DFT results

When Ba2H2O (space group Ibam) is calculated with HSEsol, the calculated least direct gap is 3.40 eV, the calculated band gap with spin-orbit coupling is 3.20 eV, the density is 4.10 g/cm³ and the energy above competing phases is 53 meV/atom.
We ran HSE06 hybrid DFT on Sc2SnTe4 (space group C2/m) and found that its calculated least direct gap is 1.06 eV.
We ran HSE06 hybrid DFT on MgCrVO4 (space group Imma) and found that its calculated least direct gap is 3.00 eV.
When Ga2SnI6 (space group R3) is calculated with HSE06 hybrid DFT, the calculated least direct gap is 2.68 eV.
When calcite LuBO3 (space group R-3c) is calculated with r2SCANh, the calculated least direct gap is 7.13 eV, the calculated band gap with spin-orbit coupling is 6.69 eV, the density is 6.91 g/cm³ and the energy above competing phases is 17 meV/atom. When LuBO3 (phase not stated) is measured, the density is 6.9 g/cm³.
We ran r2SCAN+rVV10 on RbPt2Te3 (space group R-3m) and found that its calculated least direct gap is 0.66 eV.
When InAsO3 (space group R3m) is calculated with HSEsol, the calculated least direct gap is 5.21 eV, the density is 5.21 g/cm³ and the energy above competing phases is 38 meV/atom.
When Ag2HgGeTe2S2 (space group C2) is calculated with HSE06+D3, the calculated least direct gap is 0.93 eV, the density is 6.52 g/cm³ and the energy above competing phases is 61 meV/atom.